Sn₈Ga₇Pt₈Sb (No. 216) by r2SCAN, harmonic → lowest optical phonon at Γ (negative if imaginary) by r2SCAN 44 cm⁻¹, highest phonon at Γ without the LO shift by r2SCAN 187 cm⁻¹, lowest phonon among the waves that double the cell (negative if imaginary) by r2SCAN 34 cm⁻¹, most imaginary phonon (negative, or 0 if there is none) by r2SCAN 0 cm⁻¹, top of the phonon spectrum by r2SCAN 187 cm⁻¹, mean phonon frequency by r2SCAN 122 cm⁻¹
V₂SiC (No. 194) by r2SCAN, harmonic → lowest optical phonon at Γ (negative if imaginary) by r2SCAN 140 cm⁻¹, highest phonon at Γ without the LO shift by r2SCAN 681 cm⁻¹, lowest phonon among the waves that double the cell (negative if imaginary) by r2SCAN 85 cm⁻¹, most imaginary phonon (negative, or 0 if there is none) by r2SCAN 0 cm⁻¹, top of the phonon spectrum by r2SCAN 688 cm⁻¹, mean phonon frequency by r2SCAN 375 cm⁻¹
TaRuO₄ (No. 109) by r2SCAN, harmonic → lowest optical phonon at Γ (negative if imaginary) by r2SCAN 126 cm⁻¹, highest phonon at Γ without the LO shift by r2SCAN 803 cm⁻¹, lowest phonon among the waves that double the cell (negative if imaginary) by r2SCAN 59 cm⁻¹, most imaginary phonon (negative, or 0 if there is none) by r2SCAN 0 cm⁻¹, top of the phonon spectrum by r2SCAN 806 cm⁻¹, mean phonon frequency by r2SCAN 380 cm⁻¹
Cr₂V₃ (No. 139) by r2SCAN, harmonic → lowest optical phonon at Γ (negative if imaginary) by r2SCAN 127 cm⁻¹, highest phonon at Γ without the LO shift by r2SCAN 292 cm⁻¹, lowest phonon among the waves that double the cell (negative if imaginary) by r2SCAN 52 cm⁻¹, most imaginary phonon (negative, or 0 if there is none) by r2SCAN 0 cm⁻¹, top of the phonon spectrum by r2SCAN 296 cm⁻¹, mean phonon frequency by r2SCAN 224 cm⁻¹
SnAu₂CdSeS₃ (No. 8) by r2SCAN+rVV10, harmonic → lowest optical phonon at Γ (negative if imaginary) by r2SCAN 14 cm⁻¹, highest phonon at Γ without the LO shift by r2SCAN 358 cm⁻¹, lowest phonon among the waves that double the cell (negative if imaginary) by r2SCAN 6 cm⁻¹, most imaginary phonon (negative, or 0 if there is none) by r2SCAN 0 cm⁻¹, top of the phonon spectrum by r2SCAN 364 cm⁻¹, mean phonon frequency by r2SCAN 154 cm⁻¹